First-principles data

Task: estimate the HSE06 with spin–orbit coupling result for p-type transport in Ba₂O₆SnTi (Fm-3m).
Answer: Seebeck coefficient at 600 K (doping 1e+18 per cm³) 808 μV/K, Seebeck coefficient at 600 K (doping 1e+19 per cm³) 610 μV/K, Seebeck coefficient at 600 K (doping 1e+20 per cm³) 412 μV/K and Seebeck coefficient at 600 K (doping 1e+21 per cm³) 217 μV/K

Task: estimate the HSE06 with spin–orbit coupling result for p-type transport in NNbO₃Sr₂ (Cmcm).
Answer: Seebeck coefficient at 600 K (doping 1e+18 per cm³) 588 μV/K, Seebeck coefficient at 600 K (doping 1e+19 per cm³) 389 μV/K, Seebeck coefficient at 600 K (doping 1e+20 per cm³) 193 μV/K and Seebeck coefficient at 600 K (doping 1e+21 per cm³) 41 μV/K

Q: What does r²SCAN with spin–orbit coupling give for conduction electrons in B₃CaGaO₇ (Cmme)?
A: The Seebeck coefficient at 600 K (doping 1e+18 per cm³) is -526 μV/K, the Seebeck coefficient at 600 K (doping 1e+19 per cm³) is -330 μV/K, the Seebeck coefficient at 600 K (doping 1e+20 per cm³) is -150 μV/K and the Seebeck coefficient at 600 K (doping 1e+21 per cm³) is -43 μV/K.

Task: estimate the r²SCAN with spin–orbit coupling result for electrons in LiSO3F (C2/m).
Answer: Seebeck coefficient at 600 K (doping 1e+18 per cm³) -528 μV/K, Seebeck coefficient at 600 K (doping 1e+19 per cm³) -331 μV/K and Seebeck coefficient at 600 K (doping 1e+20 per cm³) -150 μV/K

Task: estimate the r²SCAN with spin–orbit coupling result for conduction electrons in lithium rubidium sulfate (P2₁/c).
Answer: Seebeck coefficient at 600 K (doping 1e+18 per cm³) -512 μV/K, Seebeck coefficient at 600 K (doping 1e+19 per cm³) -316 μV/K and Seebeck coefficient at 600 K (doping 1e+20 per cm³) -138 μV/K

Q: What does r²SCAN with spin–orbit coupling give for conduction electrons in Ga₂O₁₄P₄Sr (P-1)?
A: The Seebeck coefficient at 600 K (doping 1e+18 per cm³) is -496 μV/K, the Seebeck coefficient at 600 K (doping 1e+19 per cm³) is -300 μV/K and the Seebeck coefficient at 600 K (doping 1e+20 per cm³) is -126 μV/K.

Q: What does HSE06 with spin–orbit coupling give for conduction electrons in Na₂O₆SnTe (P2₁/c)?
A: The Seebeck coefficient at 600 K (doping 1e+18 per cm³) is -477 μV/K, the Seebeck coefficient at 600 K (doping 1e+19 per cm³) is -282 μV/K and the Seebeck coefficient at 600 K (doping 1e+20 per cm³) is -113 μV/K.

Task: estimate the r²SCAN with spin–orbit coupling result for electrons in KSbO2 (C2/c).
Answer: Seebeck coefficient at 600 K (doping 1e+18 per cm³) -530 μV/K, Seebeck coefficient at 600 K (doping 1e+19 per cm³) -333 μV/K, Seebeck coefficient at 600 K (doping 1e+20 per cm³) -151 μV/K and Seebeck coefficient at 600 K (doping 1e+21 per cm³) -41 μV/K

Q: What does r²SCAN with spin–orbit coupling give for conduction electrons in Ba₂Bi₂Mg (Ibam) (remark: The undoped crystal's own electrons and holes change the coefficient by 10 μV/K or more up to 10¹⁸ per cm³ at 600 K and up to 10¹⁹ at 900 K, and the second set's often at heavier doping and lower temperature too. Those values hang on the gap, and on giving electrons and holes the same relaxation time. r2SCAN usually makes a gap too narrow. HSE06 gives these bands a gap of 0.51 eV)?
A: The Seebeck coefficient at 600 K (doping 1e+18 per cm³) is -238 μV/K, the Seebeck coefficient at 600 K (doping 1e+19 per cm³) is -367 μV/K, the Seebeck coefficient at 600 K (doping 1e+20 per cm³) is -208 μV/K and the Seebeck coefficient at 600 K (doping 1e+21 per cm³) is -86 μV/K.

Task: estimate the HSE06 with spin–orbit coupling result for electrons in Ca2Pt3O8 (R-3m).
Answer: Seebeck coefficient at 600 K (doping 1e+18 per cm³) -756 μV/K, Seebeck coefficient at 600 K (doping 1e+19 per cm³) -557 μV/K, Seebeck coefficient at 600 K (doping 1e+20 per cm³) -359 μV/K and Seebeck coefficient at 600 K (doping 1e+21 per cm³) -160 μV/K

Task: estimate the HSE06 with spin–orbit coupling result for p-type transport in ordered In₀.₅Ga₀.₅N (Pmc2₁).
Answer: Seebeck coefficient at 600 K (doping 1e+18 per cm³) 640 μV/K, Seebeck coefficient at 600 K (doping 1e+19 per cm³) 444 μV/K, Seebeck coefficient at 600 K (doping 1e+20 per cm³) 260 μV/K and Seebeck coefficient at 600 K (doping 1e+21 per cm³) 129 μV/K

Q: What does r²SCAN with spin–orbit coupling give for conduction electrons in MgTe₄Y₂ (C2/m) (remark: The undoped crystal's own electrons and holes change the coefficient by 10 μV/K or more up to 10¹⁸ per cm³ at 900 K, and the second set's often at heavier doping and lower temperature too. Those values hang on the gap, and on giving electrons and holes the same relaxation time. r2SCAN usually makes a gap too narrow. HSE06 gives these bands a gap of 1.25 eV)?
A: The Seebeck coefficient at 600 K (doping 1e+18 per cm³) is -678 μV/K, the Seebeck coefficient at 600 K (doping 1e+19 per cm³) is -480 μV/K, the Seebeck coefficient at 600 K (doping 1e+20 per cm³) is -286 μV/K and the Seebeck coefficient at 600 K (doping 1e+21 per cm³) is -110 μV/K.

Q: What does r²SCAN with spin–orbit coupling give for p-type transport in strontium hexafluorogermanate (R-3) (remark: The holes are so heavy that they may hop rather than move in bands, which the calculation assumes)?
A: The Seebeck coefficient at 600 K (doping 1e+18 per cm³) is 901 μV/K, the Seebeck coefficient at 600 K (doping 1e+19 per cm³) is 703 μV/K, the Seebeck coefficient at 600 K (doping 1e+20 per cm³) is 504 μV/K and the Seebeck coefficient at 600 K (doping 1e+21 per cm³) is 306 μV/K.

Task: estimate the HSE06 with spin–orbit coupling result for conduction electrons in orthorhombic palladium disulfide (Pbca).
Answer: Seebeck coefficient at 600 K (doping 1e+18 per cm³) -657 μV/K, Seebeck coefficient at 600 K (doping 1e+19 per cm³) -460 μV/K, Seebeck coefficient at 600 K (doping 1e+20 per cm³) -268 μV/K and Seebeck coefficient at 600 K (doping 1e+21 per cm³) -112 μV/K

Task: estimate the r²SCAN with spin–orbit coupling result for p-type transport in tetragonal cesium strontium chloride.
Answer: Seebeck coefficient at 600 K (doping 1e+18 per cm³) 830 μV/K, Seebeck coefficient at 600 K (doping 1e+19 per cm³) 632 μV/K, Seebeck coefficient at 600 K (doping 1e+20 per cm³) 434 μV/K and Seebeck coefficient at 600 K (doping 1e+21 per cm³) 243 μV/K

Q: What does r²SCAN with spin–orbit coupling give for p-type transport in Mg₂O₄Pd (Imma) (remark: The undoped crystal's own electrons and holes change the coefficient by 10 μV/K or more up to 10¹⁹ per cm³ at 900 K, and the second set's often at heavier doping and lower temperature too. Those values hang on the gap, and on giving electrons and holes the same relaxation time. r2SCAN usually makes a gap too narrow. HSE06 gives these bands a gap of 2.47 eV)?
A: The Seebeck coefficient at 600 K (doping 1e+18 per cm³) is 718 μV/K, the Seebeck coefficient at 600 K (doping 1e+19 per cm³) is 520 μV/K, the Seebeck coefficient at 600 K (doping 1e+20 per cm³) is 325 μV/K and the Seebeck coefficient at 600 K (doping 1e+21 per cm³) is 148 μV/K.

Q: What does r²SCAN with spin–orbit coupling give for holes in Ca2(CO3)F2 (Pbcn) (remark: The holes are so heavy that they may hop rather than move in bands, which the calculation assumes)?
A: The Seebeck coefficient at 600 K (doping 1e+18 per cm³) is 865 μV/K, the Seebeck coefficient at 600 K (doping 1e+19 per cm³) is 666 μV/K, the Seebeck coefficient at 600 K (doping 1e+20 per cm³) is 468 μV/K and the Seebeck coefficient at 600 K (doping 1e+21 per cm³) is 266 μV/K.

Q: What does r²SCAN with spin–orbit coupling give for p-type transport in Na₂Mg(SO₃)₂·2H₂O (P-1) (remark: The holes are so heavy that they may hop rather than move in bands, which the calculation assumes)?
A: The Seebeck coefficient at 600 K (doping 1e+18 per cm³) is 821 μV/K, the Seebeck coefficient at 600 K (doping 1e+19 per cm³) is 623 μV/K, the Seebeck coefficient at 600 K (doping 1e+20 per cm³) is 424 μV/K and the Seebeck coefficient at 600 K (doping 1e+21 per cm³) is 222 μV/K.

Q: What does r²SCAN with spin–orbit coupling give for conduction electrons in AlCuGeSe₄ (I-4)?
A: The Seebeck coefficient at 600 K (doping 1e+18 per cm³) is -591 μV/K, the Seebeck coefficient at 600 K (doping 1e+19 per cm³) is -394 μV/K, the Seebeck coefficient at 600 K (doping 1e+20 per cm³) is -210 μV/K and the Seebeck coefficient at 600 K (doping 1e+21 per cm³) is -81 μV/K.

Q: What does HSE06 with spin–orbit coupling give for conduction electrons in Mg₆O₈Ti (Fm-3m)?
A: The Seebeck coefficient at 600 K (doping 1e+18 per cm³) is -844 μV/K, the Seebeck coefficient at 600 K (doping 1e+19 per cm³) is -646 μV/K, the Seebeck coefficient at 600 K (doping 1e+20 per cm³) is -447 μV/K and the Seebeck coefficient at 600 K (doping 1e+21 per cm³) is -248 μV/K.

Task: estimate the r²SCAN with spin–orbit coupling result for conduction electrons in Cd₂Hg₂Te₅Zn (I-4m2) (remark: The undoped crystal's own electrons and holes change the coefficient by 10 μV/K or more up to 10¹⁸ per cm³ at 600 K and up to 10¹⁸ at 900 K, and the second set's often at heavier doping and lower temperature too. Those values hang on the gap, and on giving electrons and holes the same relaxation time. r2SCAN usually makes a gap too narrow. HSE06 gives these bands a gap of 0.60 eV).
Answer: Seebeck coefficient at 600 K (doping 1e+18 per cm³) -190 μV/K and Seebeck coefficient at 600 K (doping 1e+19 per cm³) -85 μV/K

Q: What does r²SCAN with spin–orbit coupling give for conduction electrons in As₄Ca₃Cu₂Mg₂ (P-3m1) (remark: The undoped crystal's own electrons and holes change the coefficient by 10 μV/K or more up to 10¹⁸ per cm³ at 600 K and up to 10¹⁹ at 900 K, and the second set's often at heavier doping and lower temperature too. Those values, of which some even have their sign reversed, hang on the gap, and on giving electrons and holes the same relaxation time. r2SCAN usually makes a gap too narrow. HSE06 gives these bands a gap of 0.87 eV)?
A: The Seebeck coefficient at 600 K (doping 1e+18 per cm³) is -393 μV/K, the Seebeck coefficient at 600 K (doping 1e+19 per cm³) is -436 μV/K, the Seebeck coefficient at 600 K (doping 1e+20 per cm³) is -248 μV/K and the Seebeck coefficient at 600 K (doping 1e+21 per cm³) is -111 μV/K.

Task: estimate the r²SCAN with spin–orbit coupling result for conduction electrons in bismuth niobate (I4₁/a).
Answer: Seebeck coefficient at 600 K (doping 1e+18 per cm³) -801 μV/K, Seebeck coefficient at 600 K (doping 1e+19 per cm³) -602 μV/K, Seebeck coefficient at 600 K (doping 1e+20 per cm³) -404 μV/K and Seebeck coefficient at 600 K (doping 1e+21 per cm³) -206 μV/K

Q: What does r²SCAN with spin–orbit coupling give for p-type transport in La₂MgO₆Sn (R-3)?
A: The Seebeck coefficient at 600 K (doping 1e+18 per cm³) is 822 μV/K, the Seebeck coefficient at 600 K (doping 1e+19 per cm³) is 624 μV/K, the Seebeck coefficient at 600 K (doping 1e+20 per cm³) is 425 μV/K and the Seebeck coefficient at 600 K (doping 1e+21 per cm³) is 227 μV/K.

Q: What does DFT-HSE06 give for p-type transport in CN₂O₂Sm₂ (P-3m1)?
A: The Seebeck coefficient at 600 K (doping 1e+18 per cm³) is 795 μV/K, the Seebeck coefficient at 600 K (doping 1e+19 per cm³) is 596 μV/K, the Seebeck coefficient at 600 K (doping 1e+20 per cm³) is 398 μV/K and the Seebeck coefficient at 600 K (doping 1e+21 per cm³) is 203 μV/K.

Task: estimate the HSE06 with spin–orbit coupling result for holes in Sr4Al6O12Se (I-43m) (remark: The holes are so heavy that they may hop rather than move in bands, which the calculation assumes).
Answer: Seebeck coefficient at 600 K (doping 1e+18 per cm³) 790 μV/K, Seebeck coefficient at 600 K (doping 1e+19 per cm³) 591 μV/K, Seebeck coefficient at 600 K (doping 1e+20 per cm³) 392 μV/K and Seebeck coefficient at 600 K (doping 1e+21 per cm³) 186 μV/K

Q: What does r²SCAN with spin–orbit coupling give for p-type transport in Mg₃SSe₂ (Immm)?
A: The Seebeck coefficient at 600 K (doping 1e+18 per cm³) is 666 μV/K, the Seebeck coefficient at 600 K (doping 1e+19 per cm³) is 469 μV/K, the Seebeck coefficient at 600 K (doping 1e+20 per cm³) is 277 μV/K and the Seebeck coefficient at 600 K (doping 1e+21 per cm³) is 115 μV/K.

Q: What does r²SCAN with spin–orbit coupling give for conduction electrons in germanium dioxide (C2)?
A: The Seebeck coefficient at 600 K (doping 1e+18 per cm³) is -491 μV/K, the Seebeck coefficient at 600 K (doping 1e+19 per cm³) is -295 μV/K and the Seebeck coefficient at 600 K (doping 1e+20 per cm³) is -122 μV/K.

Q: What does HSE06 with spin–orbit coupling give for conduction electrons in AsBi₃S₆ (Cmc2₁)?
A: The Seebeck coefficient at 600 K (doping 1e+18 per cm³) is -682 μV/K, the Seebeck coefficient at 600 K (doping 1e+19 per cm³) is -484 μV/K, the Seebeck coefficient at 600 K (doping 1e+20 per cm³) is -285 μV/K and the Seebeck coefficient at 600 K (doping 1e+21 per cm³) is -88 μV/K.

Task: estimate the r²SCAN with spin–orbit coupling result for conduction electrons in AgInSeTe (I2₁2₁2₁) (remark: The undoped crystal's own electrons and holes change the coefficient by 10 μV/K or more up to 10¹⁸ per cm³ at 900 K, and the second set's often at heavier doping and lower temperature too. Those values hang on the gap, and on giving electrons and holes the same relaxation time. r2SCAN usually makes a gap too narrow. HSE06 gives these bands a gap of 0.81 eV).
Answer: Seebeck coefficient at 600 K (doping 1e+18 per cm³) -242 μV/K and Seebeck coefficient at 600 K (doping 1e+19 per cm³) -105 μV/K

Q: What does r²SCAN with spin–orbit coupling give for p-type transport in Ba₂O₆TeZn (Fm-3m)?
A: The Seebeck coefficient at 600 K (doping 1e+18 per cm³) is 816 μV/K, the Seebeck coefficient at 600 K (doping 1e+19 per cm³) is 618 μV/K, the Seebeck coefficient at 600 K (doping 1e+20 per cm³) is 419 μV/K and the Seebeck coefficient at 600 K (doping 1e+21 per cm³) is 223 μV/K.

Task: estimate the r²SCAN with spin–orbit coupling result for holes in orthorhombic MgSiN2 (Pna21).
Answer: Seebeck coefficient at 600 K (doping 1e+18 per cm³) 740 μV/K, Seebeck coefficient at 600 K (doping 1e+19 per cm³) 542 μV/K, Seebeck coefficient at 600 K (doping 1e+20 per cm³) 345 μV/K and Seebeck coefficient at 600 K (doping 1e+21 per cm³) 162 μV/K